Simulation summary

Formula, Case, Method, Ge-C distance (bond that the reaction forms) [Å], Ge-C Mayer bond order (bond that the reaction forms)
product complex of the gas-phase ligand exchange Mo(CH2CHCH2)Cp(CO)2 + GeH4 → MoHCp(CO)2 + GeH3CH2CHCH2, multiplicity: singlet, ωB97X-D3(BJ), 1.95, 1.01